At the r2SCAN+rVV10 level, the etch step (*Ge)(*Si)(*SiH)GeH + H2O2(g) → (*Si)(*SiH)GeH(OH) + *Ge(OH) (H2O2 breaking the Ge-Ge back bond) on (2×1)-reconstructed Si<sub>0.5</sub>Ge<sub>0.5</sub>(100) surface with each dimer atom terminated by one hydrogen atom (reactive Ge (initial bond lengths to H, Si, Si, Ge of 1.54, 2.40, 2.46, 2.44 Å), scission of the 2.44 Å bond, 1.22 nm² supercell) (remark: one random arrangement of the alloy) shows an outward surface dipole change per cell from before to after the step, with any gas-phase product removed of 0.17 e Å.

At the r2SCAN+rVV10 level, the etch step (*Si)2(*SiH)SiH + F2(g) → (*Si)(*SiH)SiHF + *SiF (F2 breaking the Si-Si back bond; doped with As; As in place of a subsurface Si, two bonds from the site) on Si(100)-(2×1):H with one H per dimer atom (cell area 1.18 nm²) (remark: for very heavy doping, and the dopant's effect is uncertain by about 0.1 eV) shows an outward surface dipole change per cell from before to after the step, with any gas-phase product removed of -0.15 e Å.

At the r2SCAN+rVV10 level, the reaction O-SiH2I* + N2O → O-SiHI(OH)* + N2 (oxidant's insertion; following O-H* + SiH2I2 → O-SiH2I* + HI; the grafted Si is bonded to one O of the surface) on α-cristobalite SiO<sub>2</sub>(101) with a single-silanol density of 4.9 nm⁻² (cell area 1.63 nm²) shows an outward dipole moment change Δμ per cell after the reaction step, relative to the surface before it, excluding any gas-phase product of -0.11 e Å.

At the r2SCAN+rVV10 level, the etch step *Al + *OH + HCl(g) + H2O(g) → *Al-Cl + H2O(g) + H2O(g) (HCl turning OH into H2O, with H2O as the proton's relay) on hydroxylated α-Al2O3(0001), with 5.1 terminal OH and 5.1 bridging OH per nm² (1.37 nm² cell) (remark: the saddle covers only a later part of the step) shows a μ<sub>⊥</sub>(TS) − μ<sub>⊥</sub>(initial surface) per cell, positive toward the vacuum of 0.10 e Å.